DFT results

the reaction Al(CH3)2* + MoCl4* → Al(CH3)2Cl* + MoCl3* on Mo(110) / r²SCAN+rVV10//rev-vdW-DF2 (remark: the same calculation in rev-vdW-DF2 missed its lab check; close to its periodic image, so may depend on the cell's size; only an estimate, as no saddle converged; the top lies below the separated reactants or products) / Ea relative to separately adsorbed reactants 0.06 eV
the reaction Ti(N(CH3)2)2Cl* + AlH3Cl* → TiH(N(CH3)2)2Cl* + AlH2Cl* on Al-terminated γ-TiAl(110) / optB88-vdW//rev-vdW-DF2 (remark: the same calculation in rev-vdW-DF2 missed its lab check; a bond is so stretched that an adsorbate may be little more than its pieces) / Ea relative to separately adsorbed reactants 0.37 eV
reaction RhCp(CO)2* + H* → Rh(CO)2* + CpH* on Rh(211) / rev-vdW-DF2 (remark: this method missed its lab check; a bond is so stretched that an adsorbate may be little more than its pieces; the saddle is only one stage's, and another may be higher; DFT didn't follow the whole path) / Ea relative to separately adsorbed reactants 0.86 eV
reaction Ru(CH2CHCHCH2)(PhEt)* + O* → Ru(cyclo[C(CHCH3)CHCHCHCHCH])(CH2CHCHCH2)* + OH* on Ru(10-11), PhEt: ethylbenzene / r²SCAN+rVV10//rev-vdW-DF2 (remark: the same calculation in rev-vdW-DF2 missed its lab check; the barrier may be far too high, as the path may not begin at the reactant's lowest pose) / Ea relative to separately adsorbed reactants 1.60 eV
the reaction Zn(C2H5)* + IrCl3* → Zn(C2H5)Cl* + IrCl2* on Ir(111) / rev-vdW-DF2 (remark: this method missed its lab check) / Ea relative to separately adsorbed reactants 0.69 eV
reaction Sc(MeCp)3* + H* → Sc(MeCp)2* + MeCpH* on Al/Sc-terminated Al3Sc(111), MeCpH: 1-methylcyclopentadiene / r²SCAN+rVV10//rev-vdW-DF2 (remark: the same calculation in rev-vdW-DF2 missed its lab check; the saddle is only one stage's, and another may be higher; DFT didn't follow the whole path) / Ea relative to separately adsorbed reactants 1.41 eV
H2O(a) + O(a) → 2 OH(a) step at the nickel (111) surface / optB88-vdW//rev-vdW-DF2 (remark: the same calculation in rev-vdW-DF2 missed its lab check; a lower minimum lies just before the saddle) / Ea relative to separately adsorbed reactants 0.33 eV
reaction of adsorbed Zn(C2H5) with adsorbed H to form adsorbed Zn and adsorbed C2H6 on Cu(111) / RPBE//rev-vdW-DF2 / Ea relative to separately adsorbed reactants 1.67 eV